Computed values

| formula | functional | remark | Young's modulus E [GPa] | average coordination number | average distance between bonded atoms [angstrom] | E_form [eV/atom] | pressure P [GPa] |
|---|---|---|---|---|---|---|---|
| amorphous B38C38N24 at 3.014 g/cm³ | r2SCAN+rVV10 | a learned potential made the glass | 543 | 3.74 | 1.554 | -0.104 | 11 |
| a-Si₉₂H₈ (at.%, mass density 2.414 g cm⁻³) | r2SCAN+rVV10 | a learned potential made the glass | 118 | 4.01 | 2.331 | 0.265 | 3.9 |
| a-B₄₅N₄₀H₁₅ (at.%, mass density 2.668 g cm⁻³) | r2SCAN+rVV10 | a learned potential made the glass | 351 | 3.66 | 1.539 | -0.718 | 6.4 |
| a-Si₂₄C₂₇N₁₁H₃₈ (at.%, mass density 2.478 g cm⁻³) | r2SCAN+rVV10 | a learned potential made the glass | 185 | 3.78 | 1.797 | -0.163 | 9.4 |
| a-Si₅B₁₈C₆₀N₁₇ (at.%, mass density 3.450 g cm⁻³) | r2SCAN+rVV10 | a learned potential made the glass | 707 | 3.89 | 1.561 | 0.246 | 32 |
| a-B₅C₉₅ (mass density 3.159 g cm⁻³) | r2SCAN+rVV10 | a learned potential made the glass | 769 | 3.84 | 1.545 | 0.562 | 6.1 |
| a-B₁₉C₂₀N₁₆H₄₅ (at.%, mass density 1.889 g cm⁻³) | r2SCAN+rVV10 | a learned potential made the glass | 117 | 3.46 | 1.492 | -0.282 | 10 |
| a-Si₁₀C₈₁O₉ (mass density 2.781 g cm⁻³) | r2SCAN+rVV10 | a learned potential made the glass | 340 | 3.26 | 1.543 | 0.128 | 5.4 |
| a-C₇₅H₂₅ (at.%, mass density 2.070 g cm⁻³) | r2SCAN+rVV10 | a learned potential made the glass | 213 | 3.24 | 1.447 | 0.317 | 3.1 |
| a-Si₃₅B₅₈O₇ (mass density 2.482 g cm⁻³) | r2SCAN+rVV10 | a learned potential made the glass | 192 | 4.80 | 1.935 | 0.0236 | -0.27 |
| a-B₅₅C₂₈H₁₇ (at.%, mass density 2.052 g cm⁻³) | r2SCAN+rVV10 | a learned potential made the glass | 216 | 4.69 | 1.694 | 0.249 | 0.23 |
| amorphous C60B40 at 2.718 g/cm³ | r2SCAN+rVV10 | a learned potential made the glass | 440 | 3.97 | 1.592 | 0.428 | 8.6 |